| Formula | Space group | Case | Functional | Result |
|---|---|---|---|---|
| CaInVF6 (calcium indium vanadium fluoride) | P312, No. 149 | - | hybrid DFT (HSE06) | high-frequency relative permittivity 2.41; real part of the refractive index 1.55; optical birefringence 0.015; reflectance in the transparent region below the gap 0.047; electronic polarisability 12.2 Å³ per formula unit |
| Bi3GaO6 | Cmc21 | - | DFT (r2SCAN) | heat of formation -1.43 eV/atom |
| elpasolite Cs2KScCl6 | Fm-3m, No. 225 | free holes | r²SCAN+SOC | thermoelectric power at 900 K and a carrier density of 1e+18 cm⁻³ 830 μV K⁻¹; thermoelectric power at 900 K and a carrier density of 1e+19 cm⁻³ 632 μV K⁻¹; thermoelectric power at 900 K and a carrier density of 1e+20 cm⁻³ 433 μV K⁻¹; thermoelectric power at 900 K and a carrier density of 1e+21 cm⁻³ 235 μV K⁻¹ |
| PtHg4 intermetallic | Im-3m, No. 229 | electrons as charge carriers | HSE06+SOC | thermoelectric power at room temperature and a carrier density of 1e+18 cm⁻³ 18 μV K⁻¹; thermoelectric power at room temperature and a carrier density of 1e+19 cm⁻³ 18 μV K⁻¹; thermoelectric power at room temperature and a carrier density of 1e+20 cm⁻³ 18 μV K⁻¹; thermoelectric power at room temperature and a carrier density of 1e+21 cm⁻³ 8 μV K⁻¹ |